## FePd2Ge3 (iron palladium germanide) [Pnma]
PBEsol results
formation energy: -0.38 eV per atom